Ba6ZnAu in I4/mmm
functional: HSE06
formation energy per atom: -0.20 eV atom⁻¹